Calculated properties

amorphous form of InGaZnO4, O atom (bonded to 2 Ga and 1 Zn; 3.37 Å from the defect) at an O vacancy (charge +2; the missing O was bonded to 2 In and 1 Zn; nearest metals In at 2.0 Å, In at 2.1 Å, Zn at 2.8 Å, Zn at 3.5 Å and Ga at 3.6 Å) | HSE06 on r²SCAN geometries (remark: such values missed their lab check; a learned potential made the glass; includes a lasting rearrangement of the glass) | oxygen-17 quadrupolar coupling C_Q: 5.80 MHz